Computed values

GaAuCa in Imm2; DFT (r2SCAN); average DOS within approximately ±0.2 eV of the Fermi level 0.459 states/eV per atom
Ga2Zn2YSr in P-3m1; r2SCAN+SOC; average DOS within approximately ±0.2 eV of the Fermi level 0.356 states/eV per atom
Pd2Sr2Ba in Cmc2_1; DFT-PBEsol; average DOS within approximately ±0.2 eV of the Fermi level 0.473 states/eV per atom
CuCo2Ti3(10-10) surface in P-3m1, d_slab = 7.2 Å; DFT-PBEsol; average DOS within approximately ±0.2 eV of the Fermi level 1.085 states/eV per atom; maximum site-projected spin moment 0.000 μB
NbTa2ZrN4(110) surface in P4mm, d_slab = 4.4 Å; hybrid DFT (HSE06); average DOS within approximately ±0.2 eV of the Fermi level 0.339 states/eV per atom
Pt2CuZn in I4/mmm, (100) surface, 9.9 Å film; DFT (LDA); average DOS within approximately ±0.2 eV of the Fermi level 0.355 states/eV per atom
PtFeTiLi in F-43m; r2SCAN+rVV10 (remark: doubtful); average DOS within approximately ±0.2 eV of the Fermi level 1.010 states/eV per atom; average band velocity magnitude at E_F 2.471 10⁵ m/s; spin polarisation of the electronic states near the Fermi level -62.44 %; maximum site-projected spin moment 2.345 μB
SrPdAl3 in I4mm, (100) surface, 10.8 Å film; optB86b-vdW (remark: doubtful); average DOS within approximately ±0.2 eV of the Fermi level 0.551 states/eV per atom